Computed values

compound & symmetry & system & theory & result \\
\hline
AlN$_{6}$Sc$_{5}$ & P2/m & uniaxial [001] strain of -3%, laterally clamped & DFT-PBEsol & energy relative to the unstrained structure 14.15 meV/atom; axial stress under uniaxial loading (tensile positive) -13.99 GPa \\
wurtzite GaN & - & (0001)-plane biaxial strain: +1% & DFT-r2SCAN & energy relative to the unstrained structure 3.234 meV/atom; avg. in-plane stress (+ = tension) 4.446 GPa \\
Cr2HfZrN4 & Cmmm & -3% biaxial strain in the (001) plane & SevenNet-l3i5 (machine-learned potential) & energy relative to the unstrained structure 23.68 meV/atom; avg. in-plane stress (+ = tension) -12.28 GPa \\
HfN$_{2}$W & P$\bar{6}$m2 & uniaxial strain ε = +1.5% along [1$\bar{1}$00] & PET-OMat-S (machine-learned potential) & energy relative to the unstrained structure 1.734 meV/atom; axial stress under uniaxial loading (tensile positive) 3.429 GPa \\
Sr2TiSnO6 & P4/mmm & +1.12% shear strain between [001] and [100] & DFT-PBEsol & energy relative to the unstrained structure 0.467 meV/atom; σ$_{shear}$ 1.074 GPa \\
SnGeO4 & P21/c & -1% biaxial strain in the (001) plane & PET-OMat-S (machine-learned potential) & energy relative to the unstrained structure 2.134 meV/atom; avg. in-plane stress (+ = tension) -3.135 GPa \\
Al$_{2}$GaInSe$_{6}$ & R3 & [0001]–[1$\bar{1}$00] shear strain: +2.25% & DFT-PBEsol & energy relative to the unstrained structure 0.876 meV/atom; σ$_{shear}$ 0.569 GPa \\
fcc Ni & - & (001)-plane biaxial strain: +0.75% & MEAM (force field) & energy relative to the unstrained structure 0.899 meV/atom; avg. in-plane stress (+ = tension) 1.751 GPa \\